ZrNi3B (Pm-3m) by GAM → lowest q = 0 optical phonon frequency ν_opt (minus sign if imaginary) -84.82 cm-1
InO4W (No. 14) by DFT-r2SCAN → lowest q = 0 optical phonon frequency ν_opt (minus sign if imaginary) 88.29 cm-1